Calculated properties

HSE06 run on ThVO4 [Cmc21] finished: maximum local magnetic moment = 0.71 Bohr magnetons, magnetisation μ0M = 0.00 T, energy of the lowest non-ferromagnetic order relative to the ferromagnetic state = -18 meV per magnetic atom
r²SCAN run on Li4Ba4TiB30 [P4/m] finished: formation enthalpy = -0.35 eV atom⁻¹
r²SCAN run on Sr5PtC2S2 [Cm] finished: calculated density = 4.26 g/cm³, energy above the convex hull of competing phases = 70 meV/atom, E_coh per atom = 4.76 eV atom⁻¹, DOS at EF = 0.18 per eV per atom
r²SCAN run on MnFe2N3 [Imm2] finished: calculated density = 5.33 g/cm³, energy above the convex hull of competing phases = 49 meV/atom, E_coh per atom = 4.73 eV atom⁻¹, DOS at EF = 0.43 per eV per atom
PBEsol run on Y2V2Ge2C [I4/mmm] finished: bulk modulus B0 = 122 GPa
r²SCAN+DMFT at 600 K with a fixed double counting, paramagnetic run on Zr6MnRu3Ga2O2 [R-3m], double counting: fixed, bands: r2scan, kelvin: 600 finished: band gap of the paramagnetic state from DMFT = 0.0 eV, effective mass enhancement from dynamical mean-field theory = 1.49, DMFT-calculated electronic heat capacity coefficient per f.u. = 42.6 mJ/(mol K²), largest long-time local moment (z component, paramagnetic DMFT) = 1.17 Bohr magnetons, maximum instantaneous local moment along a single axis (DMFT) = 2.35 Bohr magnetons
r²SCAN+rVV10 run on Mn5PtAs2 [Amm2] finished: formation enthalpy = -0.41 eV atom⁻¹
r²SCAN+U run on MnScTiO5 [Cmc21] finished: calculated density = 3.95 g/cm³, energy above the convex hull of competing phases = 50 meV/atom
r²SCAN+U run on VAsO4 [P21/c] (remark: the magnetic order is undecided) finished: net magnetic moment μ = 0.33 μB/atom
r²SCAN run on Mn2GeO4 [P-42m] finished: calculated density = 4.22 g/cm³, E_coh per atom = 4.92 eV atom⁻¹; vs expt.: Mn2GeO4 (δ, Sr2PbO4 type, Pbam): density = 5.676 g/cm³ (X-ray density, quenched from high pressure, X-ray diffraction)
r²SCAN+U run on MnFe2IrO6 [Pna21] finished: net magnetic moment μ = 0.00 μB/atom
HSE06 run on Al2VO4 [P4122] finished: volume per atom = 9.5 A^3/atom